First-principles data

formula, space group, method, result
CaSnS3, Cmcm, r2SCAN, polycrystalline shear modulus in the Voigt-Reuss-Hill approximation 34.82 GPa; Young's modulus (Voigt–Reuss–Hill average) 88.85 GPa; Hill-averaged Poisson ratio 0.276; polycrystalline longitudinal sound velocity 5.367 km/s; transverse elastic wave velocity in the polycrystal 2.987 km/s
Sr2CdO3, C2/c, MACE-MPA-0 (machine-learned potential), polycrystalline shear modulus in the Voigt-Reuss-Hill approximation 53.05 GPa; Young's modulus (Voigt–Reuss–Hill average) 133.3 GPa; frequency of the highest optical mode at Γ in the computed cell 423.5 cm^-1; E − E(Immm ordering) 0.485 meV/atom; Hill-averaged Poisson ratio 0.257; polycrystalline longitudinal sound velocity 5.305 km/s